Relaxed structures from a DFT study of La on Hf's site next to interstitial H in HfSiO4 (I41/amd)

They can include metastable forms and reference structures, such as a clean host or a free molecule. Learned potentials proposed many of the starting structures, and made any amorphous part.

A periodic cell (HHf29LaO120Si30, charge +2, net moment 2 μB), relaxed in HSE06:
181
Lattice="9.8859 3.2953 8.9375 3.2953 -9.8859 -8.9375 -3.2953 9.8859 -8.9375" pbc="T T T"
O -0.045 1.216 -15.971
O 1.208 -3.322 -14.468
O 1.178 0.027 -13.845
Si 0.049 3.143 -13.521
Hf 3.336 0.019 -13.395
O 3.28 -2.074 -12.993
O 3.273 2.1 -12.986
O 0.266 1.722 -12.732
O -0.034 4.073 -12.229
Si 3.29 -3.29 -11.918
Si 3.275 3.319 -11.916
O 2.066 -0.041 -11.525
O 4.493 0.017 -11.518
O -2.185 6.596 -11.533
O 4.507 -3.286 -10.856
O 2.071 -3.296 -10.848
O 2.072 3.3 -10.815
O 4.496 3.322 -10.845
Si 3.275 -0.003 -10.45
Si 3.352 -6.603 -10.433
Hf 6.574 3.247 -10.439
Hf 0.007 3.29 -10.255
O -0.011 1.198 -10.084
O 6.57 -1.211 -10.014
O 6.559 1.212 -10.012
O 0.046 5.305 -9.794
O 3.312 -7.812 -9.36
O 3.316 -5.382 -9.385
O 3.291 -1.209 -9.377
O 3.282 1.21 -9.372
O 3.216 5.357 -9.277
Hf 3.286 -3.29 -8.974
Si 6.578 -0.004 -8.939
Hf 3.305 3.278 -8.92
Hf 9.877 3.284 -8.937
Si 0.008 6.632 -8.86
O 5.373 -3.295 -8.554
O 1.2 -3.285 -8.527
O 1.224 3.219 -8.457
O 5.376 3.305 -8.539
O 7.79 3.31 -8.539
O 5.395 -6.59 -7.887
O 1.203 0.019 -7.897
O 5.37 -0.002 -7.862
O 7.798 0.016 -7.874
O -1.221 6.618 -7.812
O 1.215 6.653 -7.783
Hf 3.311 -6.576 -7.503
Si 6.598 -3.291 -7.511
Hf 3.291 0.003 -7.5
Si 6.58 3.299 -7.453
Si 0.004 3.288 -7.392
Hf 3.284 6.594 -7.39
O 3.274 -4.507 -7.118
O 3.27 -2.059 -7.086
O 3.348 2.082 -7.038
O 9.896 2.076 -7.042
O 3.303 4.51 -7.014
O 6.651 -4.51 -6.441
O 6.631 -2.075 -6.439
O 6.57 2.079 -6.386
O 0.027 4.517 -6.35
O 6.587 4.504 -6.371
O -0.005 2.08 -6.328
O -0.033 8.704 -6.34
Hf 6.625 -6.586 -5.974
Si 3.271 -3.295 -6.048
Hf 6.602 0.011 -5.977
Si 3.316 3.294 -5.959
Si 9.808 3.288 -5.987
Hf 6.6 6.58 -5.952
Hf -0.003 6.603 -5.928
O 4.538 -6.525 -5.624
O 8.671 -0.007 -5.557
O 2.075 0.135 -5.61
O 8.692 6.549 -5.588
O 4.517 -0.025 -5.529
O 2.089 6.6 -5.513
O 4.522 6.59 -5.531
O 4.574 -3.315 -5.083
O 2.037 -3.329 -5.018
O 8.635 3.173 -4.895
O 2.104 3.278 -4.885
O 4.52 3.301 -4.877
O 2.085 9.898 -4.884
O 8.685 -3.306 -4.822
Hf 6.587 -3.296 -4.637
Si 9.875 -0.053 -4.48
Si 3.275 0.172 -4.547
Hf 0.046 3.296 -4.47
Hf 6.579 3.277 -4.466
Si 3.31 6.6 -4.457
O 6.588 -5.362 -4.079
O 6.645 -1.238 -4.102
O 6.571 1.189 -4.051
O 6.648 5.362 -4.05
O 6.633 7.781 -4.053
O -0.007 1.216 -4.044
O -0.002 5.376 -4.044
H 2.007 -1.318 -3.613
O 2.964 -1.113 -3.509
O 9.938 -5.386 -3.385
O 9.864 -1.254 -3.395
O 9.883 1.148 -3.389
O 3.35 1.259 -3.381
O 3.312 5.388 -3.389
O 3.305 7.813 -3.389
La 3.406 -3.477 -2.976
Hf 10.036 -3.299 -3.012
Si -0.001 0.018 -2.966
Si 6.575 -0.044 -2.996
Hf 9.853 3.138 -2.956
Hf 3.327 3.331 -2.973
Si 6.633 6.571 -2.968
Hf 3.283 9.882 -2.979
O 5.779 -3.245 -2.665
O 12.027 -3.322 -2.573
O 1.257 3.285 -2.572
O 5.393 3.302 -2.566
O 7.809 3.279 -2.558
O 5.313 9.888 -2.548
O 8.127 -3.566 -2.193
O 5.327 -0.098 -1.952
O 1.213 0.027 -1.881
O 7.778 -0.04 -1.904
O 7.829 6.533 -1.86
O 5.402 6.59 -1.917
Hf 9.878 -0.03 -1.471
Si 6.593 3.286 -1.482
Hf 3.304 6.603 -1.51
Si 6.536 9.882 -1.488
Si 6.717 -3.335 -1.381
Hf 3.286 0.045 -1.412
O 9.854 -4.491 -1.068
O 9.98 -2.069 -1.067
O 3.327 2.096 -1.07
O 9.861 2.062 -1.065
O 3.323 4.52 -1.08
O 3.322 -2.03 -0.975
O 6.636 -2.094 -0.371
O 6.586 2.059 -0.426
O 6.591 4.492 -0.402
O 6.589 8.668 -0.408
O 6.573 11.096 -0.41
Si 9.884 -3.249 0.023
Hf 6.593 -0.008 0.011
Si 3.32 3.313 -0.002
Si 9.874 3.304 -0.02
Hf 6.581 6.578 0.003
O 2.078 0.047 0.438
O 4.507 0.036 0.437
O 8.667 -0.016 0.408
O 4.514 6.598 0.363
O 8.668 6.554 0.483
O 8.665 -3.286 1.074
O 11.104 -3.317 1.066
O 4.526 3.289 1.078
O 8.669 3.328 1.06
Si 3.291 0.022 1.514
Si 9.878 0 1.493
Hf 6.595 3.291 1.492
Hf 6.588 9.87 1.486
O 6.588 -1.204 1.916
O 6.604 1.217 1.901
O 6.562 5.369 1.922
O 6.561 7.793 1.916
O 9.858 -1.227 2.554
O 3.302 1.231 2.59
O 9.858 1.221 2.559
Si 6.6 0.012 2.982
Hf 9.879 3.299 2.961
Si 6.582 6.582 2.99
O 5.395 3.298 3.402
O 7.823 3.273 3.403
O 7.824 6.594 4.038
O 7.804 0.011 4.062
Hf 9.876 -0.032 4.466
Si 6.608 3.292 4.474
O 10.026 2.09 4.898
O 6.58 2.08 5.55
O 8.667 3.275 7.032

A periodic cell (HHf29LaO120Si30, charge +1, net moment 1 μB), relaxed in HSE06:
181
Lattice="9.8859 3.2953 8.9375 3.2953 -9.8859 -8.9375 -3.2953 9.8859 -8.9375" pbc="T T T"
O -0.009 1.196 -15.967
O 1.209 -3.313 -14.469
O 1.216 -0.053 -13.836
Hf 3.285 0.004 -13.403
Si 0.002 3.155 -13.421
O 3.291 -2.084 -12.994
O 3.287 2.095 -12.986
O 0.004 1.934 -12.375
O -0.011 4.286 -12.287
Si 3.292 -3.297 -11.921
Si 3.291 3.319 -11.926
O 2.071 -0.014 -11.511
O 4.493 0.011 -11.515
O -2.196 6.606 -11.538
O 4.507 -3.295 -10.854
O 2.075 -3.299 -10.849
O 2.086 3.308 -10.838
O 4.504 3.327 -10.847
Si 3.355 -6.598 -10.421
Si 3.283 0 -10.445
Hf 0.001 3.242 -10.401
Hf 6.574 3.255 -10.435
O 6.565 -1.208 -10.013
O -0.008 1.185 -10.017
O 6.555 1.218 -10.01
O 0.047 5.297 -9.819
O 3.319 -5.381 -9.368
O 3.293 -1.211 -9.376
O 3.289 1.209 -9.363
O 3.31 -7.807 -9.345
O 3.232 5.361 -9.278
Hf 3.286 -3.297 -8.966
Si 6.576 0.001 -8.939
Hf 3.288 3.281 -8.926
Hf 9.876 3.289 -8.919
Si 0.008 6.602 -8.868
O 5.374 -3.29 -8.55
O 1.205 -3.275 -8.522
O 1.226 3.217 -8.501
O 5.374 3.306 -8.534
O 7.787 3.322 -8.541
O 5.387 -6.581 -7.859
O 1.203 -0.015 -7.876
O 5.371 0.002 -7.857
O 7.797 0.02 -7.876
O -1.221 6.602 -7.816
O 1.219 6.628 -7.791
Hf 3.308 -6.598 -7.451
Si 6.602 -3.292 -7.509
Hf 3.289 0.003 -7.496
Si 6.581 3.306 -7.452
Si 0.004 3.287 -7.444
Hf 3.283 6.597 -7.392
O 3.285 -4.514 -7.091
O 3.277 -2.06 -7.088
O 9.88 2.072 -7.052
O 3.348 2.086 -7.036
O 3.302 4.513 -7.017
O 6.64 -4.512 -6.439
O 6.643 -2.072 -6.442
O -0.005 2.084 -6.357
O 6.586 2.087 -6.383
O 0.027 4.506 -6.376
O 6.584 4.512 -6.373
O 0.01 8.682 -6.364
Hf 6.599 -6.6 -5.958
Si 3.274 -3.289 -6.036
Hf 6.608 0.017 -5.977
Si 3.324 3.3 -5.959
Si 9.883 3.269 -5.961
Hf 6.601 6.585 -5.951
Hf -0.004 6.597 -5.939
O 4.512 -6.629 -5.556
O 8.673 0.003 -5.56
O 2.074 0.158 -5.609
O 8.681 6.541 -5.562
O 4.516 -0.015 -5.525
O 2.087 6.595 -5.516
O 4.516 6.597 -5.536
O 4.584 -3.281 -5.082
O 2.034 -3.289 -5.018
O 8.665 3.239 -4.896
O 2.11 3.286 -4.885
O 4.529 3.309 -4.878
O 2.076 9.899 -4.884
O 8.69 -3.296 -4.825
Hf 6.591 -3.295 -4.641
Si 9.876 -0.02 -4.475
Si 3.273 0.202 -4.547
Hf 0.051 3.299 -4.489
Hf 6.603 3.288 -4.464
Si 3.307 6.606 -4.459
O 6.602 -5.363 -4.088
O 6.646 -1.23 -4.108
O 6.572 1.195 -4.053
O 0 5.369 -4.051
O 6.612 5.37 -4.055
O 6.605 7.791 -4.063
O -0.007 1.228 -4.048
H 1.982 -1.283 -3.632
O 2.935 -1.066 -3.504
O 9.934 -5.373 -3.384
O 9.869 -1.236 -3.4
O 9.866 1.174 -3.386
O 3.359 1.285 -3.38
O 3.31 5.395 -3.388
O 3.3 7.817 -3.39
La 3.425 -3.393 -2.955
Hf 10.047 -3.28 -3.011
Si -0.004 0.034 -2.962
Si 6.572 -0.039 -2.999
Hf 9.88 3.237 -2.981
Hf 3.33 3.344 -2.967
Si 6.606 6.582 -2.979
Hf 3.269 9.889 -2.988
O 5.809 -3.24 -2.669
O 12.033 -3.316 -2.569
O 1.258 3.29 -2.566
O 5.389 3.309 -2.559
O 7.804 3.272 -2.565
O 5.302 9.897 -2.549
O 8.15 -3.56 -2.183
O 5.317 -0.099 -1.964
O 1.207 0.048 -1.873
O 7.769 -0.041 -1.903
O 5.385 6.594 -1.918
O 7.805 6.568 -1.886
Hf 9.878 0.002 -1.486
Si 6.599 3.288 -1.484
Hf 3.3 6.609 -1.504
Si 6.528 9.89 -1.492
Si 6.736 -3.332 -1.379
Hf 3.279 0.056 -1.403
O 9.865 -4.478 -1.063
O 9.991 -2.052 -1.065
O 3.311 2.104 -1.058
O 9.866 2.061 -1.069
O 3.311 4.525 -1.068
O 3.319 -2.014 -0.938
O 6.638 -2.09 -0.371
O 6.581 2.063 -0.425
O 6.596 4.496 -0.403
O 6.575 8.676 -0.411
O 6.572 11.104 -0.415
Si 9.892 -3.231 0.025
Hf 6.596 -0.002 0.012
Si 3.308 3.32 0.012
Si 9.873 3.278 -0.002
Hf 6.597 6.587 -0.007
O 2.084 0.044 0.442
O 8.668 -0.005 0.408
O 4.514 0.055 0.43
O 4.517 6.595 0.366
O 8.665 6.551 0.438
O 8.669 -3.272 1.07
O 11.108 -3.311 1.075
O 4.518 3.29 1.084
O 8.665 3.297 1.078
Si 3.303 0.013 1.513
Si 9.879 0.008 1.493
Hf 6.588 3.295 1.495
Hf 6.59 9.879 1.484
O 6.584 -1.199 1.914
O 6.599 1.221 1.902
O 6.568 5.372 1.923
O 6.568 7.797 1.912
O 9.863 -1.221 2.551
O 3.3 1.221 2.587
O 9.85 1.224 2.567
Si 6.588 0.016 2.985
Hf 9.874 3.306 2.96
Si 6.587 6.589 2.987
O 5.388 3.302 3.402
O 7.818 3.283 3.409
O 7.829 6.601 4.036
O 7.799 0.017 4.06
Hf 9.878 -0.023 4.467
Si 6.599 3.303 4.476
O 10.028 2.106 4.902
O 6.576 2.091 5.552
O 8.662 3.287 7.031

A periodic cell (HHf29LaO120Si30), relaxed in HSE06:
181
Lattice="9.8859 3.2953 8.9375 3.2953 -9.8859 -8.9375 -3.2953 9.8859 -8.9375" pbc="T T T"
O -0.002 1.195 -15.993
O 1.231 -3.289 -14.504
O 1.221 -0.027 -13.842
Hf 3.3 -0.002 -13.359
Si -0.006 3.28 -13.41
O 3.302 -2.091 -12.963
O 3.275 2.084 -12.989
O -0.003 2.057 -12.347
O -0.01 4.486 -12.331
Si 3.323 -3.309 -11.906
Si 3.255 3.3 -11.924
O 2.081 -0.002 -11.502
O 4.506 0.007 -11.498
O -2.081 6.591 -11.505
O 2.12 -3.316 -10.827
O 4.533 -3.295 -10.837
O 2.049 3.289 -10.846
O 4.457 3.303 -10.843
Si 3.297 -6.591 -10.428
Si 3.292 0.001 -10.422
Hf -0.02 3.239 -10.432
Hf 6.499 3.309 -10.438
O 6.599 -1.177 -10.023
O -0.016 1.179 -10.025
O 6.58 1.238 -10.013
O -0.035 5.239 -9.956
O 3.307 -5.381 -9.352
O 3.297 -1.215 -9.356
O 3.284 1.216 -9.355
O 3.281 5.378 -9.361
O 3.289 -7.801 -9.341
Hf 3.323 -3.296 -8.929
Si 6.587 0.026 -8.942
Hf 3.251 3.3 -8.935
Hf 9.716 3.309 -8.949
Si 0.019 6.477 -8.936
O 1.246 -3.298 -8.507
O 5.387 -3.251 -8.513
O 1.195 3.248 -8.512
O 5.324 3.303 -8.518
O 7.728 3.309 -8.528
H -1.352 8.567 -8.166
O 1.206 -0.009 -7.879
O 5.375 0.013 -7.88
O 7.798 0.01 -7.861
O -1.208 6.715 -7.876
O 5.376 -6.539 -7.849
O 1.212 6.526 -7.842
Hf 3.289 0.003 -7.466
Hf 3.294 -6.583 -7.446
Si 6.602 -3.267 -7.446
Si -0.02 3.267 -7.444
Si 6.526 3.304 -7.438
Hf 3.304 6.593 -7.447
O 3.306 -4.512 -7.045
O 3.302 -2.085 -7.032
O 3.281 2.09 -7.031
O 9.806 2.068 -7.033
O 3.281 4.515 -7.049
O 6.609 -4.489 -6.379
O 6.591 -2.066 -6.363
O -0.001 2.073 -6.353
O 6.564 2.089 -6.375
O -0.043 4.503 -6.393
O 6.576 4.517 -6.374
O 0.124 8.647 -6.275
Hf 6.583 -6.564 -5.959
Si 3.301 -3.303 -5.963
Hf 6.59 0.006 -5.962
Si 3.285 3.31 -5.963
Si 9.878 3.286 -5.962
Hf 6.591 6.595 -5.958
Hf 0.025 6.564 -5.93
O 2.067 -0.001 -5.605
O 4.518 0.006 -5.604
O 8.672 6.579 -5.552
O 4.501 -6.602 -5.548
O 8.692 -0.021 -5.542
O 2.094 6.589 -5.538
O 4.517 6.592 -5.546
O 2.079 -3.342 -4.901
O 4.522 -3.341 -4.901
O 8.674 -3.283 -4.885
O 4.51 3.347 -4.903
O 8.671 3.305 -4.882
O 2.064 3.354 -4.901
O 2.092 9.916 -4.884
Hf 6.593 -3.284 -4.471
Si 3.292 0.004 -4.548
Si 9.917 -0.008 -4.476
Hf -0.004 3.281 -4.466
Hf 6.582 3.3 -4.469
Si 3.309 6.605 -4.469
O 6.577 -5.375 -4.064
O 6.633 -1.206 -4.065
O 6.651 1.215 -4.072
O 0.009 5.371 -4.056
O 6.592 5.38 -4.055
O 6.593 7.805 -4.055
O -0.029 1.207 -4.045
O 3.295 -1.285 -3.581
O 3.29 1.294 -3.583
O 9.826 -5.367 -3.404
O 9.949 -1.224 -3.408
O 9.936 1.21 -3.41
O 3.31 5.402 -3.39
O 3.301 7.829 -3.406
Hf 3.301 -3.322 -3.004
Hf 9.884 -3.292 -2.981
Si 6.728 0.006 -2.992
Hf 3.289 3.328 -2.995
Hf 9.878 3.273 -2.986
Si 6.59 6.592 -2.982
Hf 3.304 9.908 -2.981
O 5.386 -3.309 -2.58
O 7.805 -3.279 -2.564
O 11.965 -3.311 -2.558
O 1.203 3.31 -2.577
O 5.378 3.292 -2.574
O 7.801 3.287 -2.566
O 5.381 9.894 -2.55
O 5.597 0.014 -1.865
O 7.954 -0.006 -1.943
O 5.383 6.616 -1.905
O 7.797 6.573 -1.905
O 1.002 0 -1.808
Si 6.589 -3.29 -1.492
La 3.326 0.006 -1.534
Hf 9.953 -0.011 -1.483
Si 6.587 3.292 -1.491
Hf 3.309 6.644 -1.494
Si 6.599 9.891 -1.484
O 9.863 -4.507 -1.075
O 3.339 -2.272 -1.123
O 9.906 -2.086 -1.074
O 9.893 2.064 -1.079
O 3.251 2.268 -1.102
O 3.311 4.64 -1.041
O 6.601 -2.087 -0.402
O 6.613 2.091 -0.403
O 6.574 4.509 -0.421
O 6.617 8.681 -0.403
O 6.572 11.104 -0.401
Si 9.886 -3.296 0
Hf 6.664 0.005 0.002
Si 9.878 3.272 -0.003
Si 3.292 3.419 0.008
Hf 6.589 6.584 -0.002
O 8.713 -0.004 0.417
O 8.652 6.527 0.426
O 4.523 6.649 0.425
O 4.615 0.037 0.563
O 2.06 -0.343 0.681
O 8.676 -3.296 1.075
O 11.101 -3.302 1.073
O 4.503 3.33 1.082
O 8.671 3.29 1.081
Si 9.915 -0.003 1.5
Hf 6.587 3.295 1.49
Hf 6.566 9.865 1.499
Si 3.442 -0.027 1.619
O 6.633 -1.216 1.925
O 6.653 1.225 1.92
O 6.575 5.375 1.904
O 6.614 7.8 1.907
O 9.892 -1.217 2.568
O 3.261 1.226 2.585
O 9.899 1.208 2.575
Si 6.615 0.008 2.988
Hf 9.877 3.289 2.978
Si 6.592 6.584 2.981
O 5.361 3.287 3.381
O 7.789 3.312 3.403
O 7.816 0.007 4.076
O 7.803 6.571 4.057
Hf 9.895 0 4.476
Si 6.565 3.303 4.463
O 9.848 2.084 4.892
O 6.547 2.092 5.538
Si 9.776 3.295 5.97
O 8.531 3.307 7.012

A periodic cell (HHf29LaO120Si30, charge +2, net moment 2 μB), relaxed in DD-r2SCAN (26.9% exact exchange):
181
Lattice="9.8282 3.2761 8.9057 3.2761 -9.8282 -8.9057 -3.2761 9.8282 -8.9057" pbc="T T T"
O -0.036 1.215 -15.903
O 1.203 -3.303 -14.408
O 1.173 0.037 -13.783
Si 0.045 3.149 -13.477
Hf 3.301 0.024 -13.346
O 3.258 -2.055 -12.939
O 3.25 2.095 -12.934
O 0.268 1.738 -12.67
O -0.044 4.05 -12.18
Si 3.269 -3.266 -11.873
Si 3.254 3.308 -11.871
O 2.049 -0.035 -11.471
O 4.464 0.024 -11.472
O -2.176 6.571 -11.487
O 2.056 -3.275 -10.811
O 4.482 -3.261 -10.819
O 2.054 3.288 -10.778
O 4.469 3.314 -10.807
Si 3.338 -6.561 -10.394
Si 3.256 0.003 -10.408
Hf 6.538 3.249 -10.397
Hf 0.005 3.273 -10.209
O 6.528 -1.198 -9.971
O -0.01 1.194 -10.046
O 6.517 1.216 -9.969
O 0.048 5.278 -9.749
O 3.298 -5.345 -9.354
O 3.294 -7.764 -9.328
O 3.272 -1.199 -9.344
O 3.263 1.211 -9.339
O 3.189 5.33 -9.247
Hf 3.265 -3.267 -8.941
Si 6.538 0.006 -8.905
Hf 3.288 3.262 -8.885
Hf 9.819 3.268 -8.899
Si 0.008 6.599 -8.822
O 1.192 -3.267 -8.492
O 5.337 -3.271 -8.518
O 5.344 3.296 -8.499
O 7.75 3.291 -8.497
O 1.219 3.201 -8.419
O 5.362 -6.546 -7.861
O 1.198 0.024 -7.871
O 5.336 0.006 -7.833
O 7.754 0.022 -7.847
O -1.216 6.585 -7.783
O 1.211 6.619 -7.755
Hf 3.29 -6.536 -7.478
Si 6.559 -3.267 -7.485
Hf 3.271 0.008 -7.469
Si 0.005 3.274 -7.361
Si 6.545 3.285 -7.423
Hf 3.268 6.563 -7.355
O 3.251 -4.479 -7.088
O 3.246 -2.041 -7.057
O 3.332 2.074 -7.005
O 9.842 2.066 -7.009
O 3.284 4.491 -6.984
O 6.614 -4.48 -6.423
O 6.592 -2.056 -6.421
O 6.532 2.071 -6.362
O -0.004 2.071 -6.305
O 0.029 4.498 -6.329
O 6.553 4.484 -6.348
O -0.03 8.655 -6.322
Hf 6.587 -6.544 -5.952
Si 3.246 -3.272 -6.027
Hf 6.564 0.018 -5.954
Si 9.769 3.271 -5.957
Si 3.3 3.281 -5.935
Hf 6.559 6.547 -5.933
Hf -0.003 6.572 -5.903
O 4.513 -6.475 -5.597
O 2.062 0.137 -5.583
O 8.638 6.518 -5.564
O 4.492 -0.023 -5.501
O 8.619 -0.004 -5.531
O 2.075 6.567 -5.486
O 4.497 6.559 -5.504
O 4.544 -3.291 -5.071
O 2.019 -3.303 -5.004
O 8.591 3.167 -4.876
O 2.093 3.264 -4.869
O 4.498 3.29 -4.861
O 2.065 9.849 -4.869
O 8.634 -3.283 -4.801
Hf 6.548 -3.269 -4.628
Si 9.816 -0.056 -4.46
Si 3.256 0.175 -4.527
Hf 0.049 3.282 -4.452
Hf 6.545 3.265 -4.448
Si 3.29 6.57 -4.437
O 6.546 -5.319 -4.057
O 6.61 -1.226 -4.085
O -0.007 1.216 -4.023
O 6.534 1.19 -4.029
O 0.001 5.347 -4.023
O 6.611 5.336 -4.03
O 6.596 7.744 -4.032
H 1.998 -1.312 -3.593
O 2.947 -1.099 -3.493
O 9.878 -5.345 -3.381
O 9.804 -1.25 -3.382
O 9.822 1.138 -3.375
O 3.332 1.259 -3.371
O 3.293 5.362 -3.378
O 3.284 7.777 -3.378
La 3.385 -3.452 -2.962
Hf 9.987 -3.283 -2.992
Si -0.004 0.022 -2.954
Si 6.537 -0.04 -2.985
Hf 3.312 3.319 -2.96
Si 6.595 6.539 -2.954
Hf 3.257 9.835 -2.964
Hf 9.801 3.114 -2.946
O 5.745 -3.207 -2.657
O 11.963 -3.296 -2.56
O 1.256 3.269 -2.557
O 5.363 3.291 -2.551
O 7.768 3.267 -2.543
O 5.277 9.834 -2.531
O 8.048 -3.536 -2.202
O 5.293 -0.096 -1.95
O 1.206 0.029 -1.878
O 7.732 -0.037 -1.898
O 7.784 6.499 -1.852
O 5.368 6.558 -1.912
Hf 9.818 -0.033 -1.462
Si 6.558 3.275 -1.475
Hf 3.284 6.573 -1.503
Si 6.495 9.831 -1.479
Si 6.648 -3.304 -1.364
Hf 3.265 0.052 -1.407
O 9.8 -4.465 -1.07
O 9.908 -2.063 -1.06
O 9.804 2.048 -1.056
O 3.31 2.09 -1.062
O 3.304 4.503 -1.07
O 3.304 -2.011 -0.962
O 6.591 -2.071 -0.366
O 6.548 2.053 -0.428
O 6.553 4.475 -0.401
O 6.552 8.621 -0.408
O 6.534 11.038 -0.408
Si 9.83 -3.249 0.018
Hf 6.552 0.003 0.015
Si 3.302 3.3 -0.001
Si 9.817 3.287 -0.02
Hf 6.542 6.546 0.007
O 4.482 0.045 0.441
O 8.613 -0.012 0.412
O 2.065 0.051 0.441
O 4.488 6.566 0.366
O 8.616 6.519 0.49
O 8.613 -3.274 1.064
O 11.041 -3.293 1.062
O 4.502 3.275 1.072
O 8.618 3.314 1.053
Si 3.271 0.027 1.51
Si 9.818 0.002 1.489
Hf 6.557 3.279 1.488
Hf 6.548 9.819 1.484
O 6.549 -1.191 1.918
O 6.563 1.218 1.9
O 6.522 5.341 1.924
O 6.521 7.753 1.918
O 9.794 -1.217 2.544
O 9.798 1.219 2.546
O 3.276 1.231 2.577
Si 6.555 0.02 2.975
Hf 9.82 3.283 2.952
Si 6.544 6.549 2.986
O 5.36 3.283 3.395
O 7.777 3.258 3.394
O 7.755 0.02 4.047
O 7.782 6.56 4.025
Hf 9.811 -0.025 4.453
Si 6.568 3.277 4.458
O 9.958 2.083 4.883
O 6.54 2.075 5.53
O 8.614 3.261 7.006

A periodic cell (HHf29LaO120Si30, charge +1, net moment 1 μB), relaxed in DD-r2SCAN (26.9% exact exchange):
181
Lattice="9.8282 3.2761 8.9057 3.2761 -9.8282 -8.9057 -3.2761 9.8282 -8.9057" pbc="T T T"
O -0.01 1.191 -15.902
O 1.202 -3.295 -14.409
O 1.208 -0.054 -13.787
Hf 3.263 0.006 -13.353
Si -0.001 3.136 -13.371
O 3.268 -2.069 -12.941
O 3.265 2.084 -12.934
O 0.003 1.92 -12.333
O -0.018 4.259 -12.244
Si 3.27 -3.276 -11.876
Si 3.268 3.304 -11.881
O 2.054 -0.013 -11.463
O 4.465 0.014 -11.468
O -2.186 6.575 -11.492
O 2.058 -3.282 -10.813
O 4.48 -3.274 -10.818
O 2.069 3.291 -10.801
O 4.476 3.314 -10.809
Si 3.338 -6.56 -10.381
Si 3.261 0.001 -10.405
Hf -0.002 3.221 -10.362
Hf 6.535 3.254 -10.392
O 6.523 -1.198 -9.97
O -0.01 1.178 -9.976
O 6.512 1.219 -9.967
O 0.047 5.264 -9.774
O 3.29 -7.763 -9.314
O 3.299 -5.347 -9.337
O 3.271 -1.204 -9.345
O 3.268 1.205 -9.331
O 3.204 5.329 -9.247
Hf 3.263 -3.277 -8.934
Si 6.535 0.007 -8.906
Hf 3.268 3.261 -8.892
Hf 9.815 3.27 -8.885
Si 0.006 6.563 -8.831
O 1.195 -3.26 -8.487
O 5.337 -3.268 -8.514
O 1.219 3.196 -8.465
O 5.339 3.293 -8.496
O 7.744 3.299 -8.5
O 5.352 -6.541 -7.834
O 1.195 -0.015 -7.85
O 5.335 0.005 -7.83
O 7.751 0.023 -7.85
O -1.217 6.564 -7.787
O 1.213 6.591 -7.763
Si 6.562 -3.271 -7.484
Hf 3.267 0.004 -7.467
Hf 3.284 -6.559 -7.422
Si 0.003 3.268 -7.415
Si 6.542 3.288 -7.422
Hf 3.265 6.56 -7.358
O 3.26 -4.489 -7.061
O 3.252 -2.045 -7.059
O 3.329 2.073 -7.004
O 9.823 2.058 -7.02
O 3.281 4.49 -6.986
O 6.601 -4.485 -6.421
O 6.604 -2.057 -6.424
O 6.543 2.074 -6.36
O 0.027 4.483 -6.355
O 6.546 4.487 -6.351
O -0.007 2.071 -6.335
O 0.008 8.631 -6.343
Si 3.249 -3.268 -6.015
Hf 6.567 0.019 -5.955
Hf 6.557 -6.56 -5.936
Si 9.824 3.25 -5.937
Si 3.305 3.283 -5.935
Hf 6.562 6.548 -5.931
Hf -0.006 6.56 -5.914
O 2.059 0.157 -5.581
O 4.485 -6.587 -5.53
O 4.489 -0.017 -5.498
O 8.619 0.003 -5.534
O 8.626 6.503 -5.536
O 2.072 6.559 -5.488
O 4.489 6.561 -5.509
O 4.555 -3.259 -5.07
O 2.015 -3.265 -5.003
O 8.612 3.218 -4.879
O 2.096 3.268 -4.87
O 4.503 3.293 -4.862
O 2.059 9.846 -4.868
O 8.638 -3.277 -4.805
Hf 6.551 -3.273 -4.631
Si 9.815 -0.023 -4.456
Si 3.252 0.202 -4.527
Hf 0.051 3.281 -4.472
Hf 6.564 3.271 -4.445
Si 3.286 6.572 -4.439
O 6.56 -5.324 -4.068
O 6.61 -1.223 -4.091
O -0.01 1.223 -4.028
O 6.53 1.191 -4.032
O 0 5.338 -4.031
O 6.572 5.339 -4.034
O 6.566 7.75 -4.042
H 1.972 -1.283 -3.615
O 2.915 -1.056 -3.488
O 9.872 -5.336 -3.38
O 9.807 -1.233 -3.388
O 9.805 1.165 -3.374
O 3.339 1.281 -3.37
O 3.289 5.366 -3.377
O 3.278 7.778 -3.38
Hf 9.995 -3.266 -2.993
Si 6.531 -0.039 -2.988
Hf 9.82 3.215 -2.967
Hf 3.31 3.328 -2.955
Si 6.566 6.546 -2.966
Hf 3.246 9.839 -2.972
La 3.403 -3.372 -2.943
Si -0.009 0.034 -2.95
O 5.777 -3.209 -2.661
O 11.966 -3.294 -2.556
O 1.254 3.271 -2.551
O 5.355 3.293 -2.544
O 7.759 3.254 -2.549
O 5.266 9.841 -2.532
O 8.072 -3.536 -2.191
O 5.281 -0.103 -1.961
O 1.198 0.048 -1.871
O 7.721 -0.041 -1.897
O 7.759 6.53 -1.88
O 5.35 6.559 -1.914
Hf 9.816 -0.003 -1.479
Si 6.559 3.272 -1.477
Hf 3.279 6.575 -1.498
Si 6.487 9.834 -1.484
Si 6.669 -3.306 -1.363
Hf 3.256 0.058 -1.398
O 9.807 -4.455 -1.065
O 9.918 -2.048 -1.058
O 9.806 2.045 -1.059
O 3.289 4.504 -1.059
O 3.29 2.094 -1.05
O 3.299 -1.999 -0.925
O 6.592 -2.072 -0.366
O 6.539 2.051 -0.427
O 6.556 4.473 -0.402
O 6.536 8.625 -0.411
O 6.532 11.042 -0.414
Si 9.836 -3.233 0.02
Hf 6.554 0.003 0.016
Si 3.286 3.303 0.013
Si 9.813 3.258 0
Hf 6.557 6.551 -0.004
O 2.067 0.045 0.446
O 8.612 -0.006 0.412
O 4.486 0.058 0.434
O 8.611 6.512 0.443
O 4.49 6.559 0.368
O 8.615 -3.263 1.061
O 11.043 -3.29 1.07
O 4.491 3.273 1.078
O 8.61 3.278 1.072
Si 3.28 0.014 1.509
Si 9.817 0.007 1.489
Hf 6.547 3.279 1.492
Hf 6.549 9.823 1.482
O 6.544 -1.191 1.916
O 6.557 1.218 1.901
O 6.527 5.341 1.925
O 6.527 7.754 1.913
O 9.799 -1.215 2.541
O 3.276 1.217 2.576
O 9.789 1.218 2.553
Si 6.546 0.019 2.977
Hf 9.813 3.286 2.952
Si 6.548 6.552 2.981
O 5.35 3.284 3.395
O 7.769 3.265 3.402
O 7.751 0.022 4.045
O 7.785 6.564 4.023
Hf 9.814 -0.021 4.453
Si 6.556 3.285 4.461
O 9.958 2.094 4.888
O 6.534 2.082 5.532
O 8.607 3.27 7.004
